First-principles data

| Compound | System | Method | Remark | ¹⁰¹Ru isotropic hyperfine constant [MHz] | ¹⁰¹Ru anisotropic hyperfine constant b (A∥ = a + 2b) [MHz] |
|---|---|---|---|---|---|
| 4H-carborundum | Ru on the Si site (Ru_{Si}), 4H polytype, charge +1, spin 1/2, on the hexagonal site of Si, about C1 symmetry, nucleus: Ru with 4 C at 1.95 to 1.97 Å, part of the defect and with the most spin | DD-PBE0 on HSE06 geometries | transition-metal guests' couplings missed their lab check; sensitive to the k-mesh; rough, as it's sensitive to the k-mesh; the orbital term is left out, and may be large | 43.1 | 25.8 |